Calculated properties

PBEsol+DMFT predicts that CuO (P4/nmm) has a largest local d moment surviving at long times in the paramagnet of 0.831 μ_B and an instantaneous d-shell moment (maximum over sites) of 0.932 μ_B.
r2SCAN gives Ru substituting for V in A15 V3Si (Pm-3n) (1 in 24) a N(E) within ~0.4 eV of EF of 1.066 states/eV per atom.
PBEsol gives a neutral N-site vacancy in Zn4P6N12Se (I-43m, no. 217) (46-atom supercell) a net spin magnetization integrated over the cell of 1 μ_B and a largest on-site spin moment of 0.114 μ_B.
r2SCAN gives Co2Pt2Ni7 (C2/m, no. 12) a minimum interatomic distance of 2.400 Å.
HSE06 predicts that S-site Bi in a sheet of TaS2 (tantalum disulfide) (sublattice concentration 1/24) (remark: doubtful: the cells may differ in a second way, such as a distortion that only some of them made, so their differences needn't come from the stated change) has an energy of substitution of 1.69 eV.
DD-RSH-CAM gives Ti-site In in TiSi5C6 (R3, no. 146) (sublattice concentration 1/4) a computed largest energy gap near the Fermi level of 1.924 eV, a computed gap between the highest occupied and lowest unoccupied levels of 0.770 eV, a net spin magnetization integrated over the cell of 1 μ_B and a largest on-site spin moment of 0.306 μ_B.
HSE06 gives ScAgSe2 (P-421m, no. 113) a volume per atom of 22.0 A^3/atom.
r2SCAN+D3(BJ) gives H substituting for C (4-fold site) in Al8C3N4 (R-3m) (1 in 9) a N(E) within ~0.4 eV of EF of 0.036 states/eV per atom.
MACE-MPA-0 (machine-learned potential) gives Co3Al(110) surface (Fm-3m, no. 225) (4.0 Å slab) a surface energy per unit area of 2.07 J m⁻².
HISS gives Li2UBr6 (C2/m, no. 12) a total magnetic moment per atom of 0.22 Bohr magnetons per atom.
PBEsol+DMFT gives NbI3Br (C2/m, no. 12) a largest local d moment surviving at long times in the paramagnet of 0.000 μ_B and an instantaneous d-shell moment (maximum over sites) of 1.633 μ_B.
r2SCAN gives La substituting for Sr (site 1 of 2) in Ba7Sr4Ca (P-3m1) (1 in 16) (remark: doubtful: the cells may be in different spin or electronic states, so their differences needn't come from the stated change) an energy of substitution of -0.58 eV.
r2SCAN gives CaPdAuAg(100) surface (I-4m2, no. 119) (6.3 Å slab) (remark: doubtful) a N(E) within ~0.2 eV of EF of 0.358 states/eV per atom.
LDA predicts that Hf2PSe(11-20) surface (R3m, no. 160) (7.2 Å slab) has a N(E) within ~0.2 eV of EF of 0.655 states/eV per atom.
r2SCAN gives the (001) surface of Ta2WC3 (I4/mmm) (19.8 Å film) a mean nearest-neighbour (NN) spacing of 2.157 Å, a distance between the top and bottom atomic planes of the slab of 17.86 Å and a minimum interatomic distance of 2.030 Å.
LDA gives Y8Te (P-62m, no. 189) a N(E) within ~0.4 eV of EF of 1.324 states/eV per atom.
r2SCAN gives Cu-site Cd in delafossite LaCuO2 (x_Cd = 25%) a lattice parameter a of 3.844 Å, a unit-cell parameter c of 17.55 Å and a relative change in mean atomic volume of 3.431 %.
rMGGAC predicts that the (110) surface of L10 CoNi (P4/mmm) (6.9 Å film) (remark: doubtful: the run may have ended in a false, metastable or unconverged electronic or spin state) has a work function of 4.60 eV.
PBEsol predicts that NaLiN6 (P2/m, no. 10) has a computed energy band gap of 3.77 eV.
MVS predicts that S-site Po in a sheet of Re2SSeTe2 (sublattice concentration 1/6) has a computed largest energy gap near the Fermi level of 1.289 eV and a computed gap between the highest occupied and lowest unoccupied levels of 1.289 eV.
PBEsol predicts that Au-site Pd (site 1 of 2) in Sr4Au3Bi (I4/mmm, no. 139) (sublattice concentration 1/15) has an energy of substitution of 0.64 eV.
PBEsol+D3(BJ) predicts that a neutral Sb-site vacancy (site 2 of 4) in In2AlPSb2 (P3m1, no. 156) (48-atom supercell, elemental reference states) (remark: doubtful: it includes the strain energy of another functional's geometry) has an E_f of 2.10 eV.
r2SCAN predicts that PdPt3Te7Se (P1, no. 1) (remark: doubtful: differences from other cells or methods may come from unequal k-meshes, smearings or other settings) has a compression modulus of 95 GPa.
PBEsol gives Sc-site La (next to 8 Al) in Sc4AgAl3 (Pmmm, no. 47) (sublattice concentration 1/16) an energy of substitution of 0.81 eV.